Calculations on TiNiCuAl in F-43m (+1% biaxial strain in the (001) plane, other dimensions held) with MACE-MPA-0 (machine-learned potential) yield an E_strain of 2.541 meV atom⁻¹ and an average in-plane normal stress (+ tensile, − compressive) of 3.003 GPa. Calculations on ordered Ga0.2Al0.8N in Immm, orthorhombic (ε_[010] = +3%, uniaxial) with r2SCAN yield an E_strain of 7.054 meV atom⁻¹ and a tension-positive uniaxial stress of 8.662 GPa. With SCAN+rVV10, we obtain for Al2Se5 in C2/m, monoclinic (ε_[010] = -1%, uniaxial) an E_strain of 0.767 meV atom⁻¹ and a tension-positive uniaxial stress of -0.950 GPa. With LDA, we obtain for HfRuI6 in P-31m, trigonal (+0.75% isotropic strain within the (0001) plane) an E_strain of 0.349 meV atom⁻¹ and an average in-plane normal stress (+ tensile, − compressive) of 0.211 GPa. With OFR2, we obtain for ordered Ge0.5SiSn0.5PbC2 in P1, triclinic (+1% strain along the [001] axis, no transverse cell relaxation) an E_strain of 1.061 meV atom⁻¹ and a tension-positive uniaxial stress of 2.414 GPa. With EAM (force field), we obtain for CoPdNi4 in P3m1, trigonal (+2.4% strain along the [11-20] axis, no transverse cell relaxation) an E_strain of 5.156 meV atom⁻¹ and a tension-positive uniaxial stress of 5.494 GPa. Calculations on Cs4TlI4Cl in I4, tetragonal (+1.6% strain along the [100] axis, no transverse cell relaxation) with r2SCAN yield an E_strain of 0.931 meV atom⁻¹ and a tension-positive uniaxial stress of 0.338 GPa. Calculations on HgTe in P42/mnm (+0.5% biaxial strain in the (001) plane) with r2SCAN yield an E_strain of 0.284 meV atom⁻¹ and an average in-plane normal stress (+ tensile, − compressive) of 0.243 GPa. Calculations on ordered Ga0.2In0.8P0.4As0.6 in Imm2, orthorhombic (+3% isotropic strain within the (001) plane) with r2SCAN yield an E_strain of 12.50 meV atom⁻¹ and an average in-plane normal stress (+ tensile, − compressive) of 2.468 GPa. With MACE-MPA-0+D3(BJ) (machine-learned potential), we obtain for RbNa2SbO4 in I-42m, tetragonal (+3% biaxial (001) strain at constant perpendicular cell length) an E_strain of 10.41 meV atom⁻¹ and an average in-plane normal stress (+ tensile, − compressive) of 2.993 GPa. With PBEsol, we obtain for Li4NCl in R-3m, rhombohedral (+1% isotropic strain within the (0001) plane) an E_strain of 0.844 meV atom⁻¹ and an average in-plane normal stress (+ tensile, − compressive) of 1.101 GPa. Calculations on 2H-gallium(II) sulfide (-2.25% strain along the [0001] axis, no transverse cell relaxation) with LDA yield an E_strain of 1.631 meV atom⁻¹ and a tension-positive uniaxial stress of -0.896 GPa.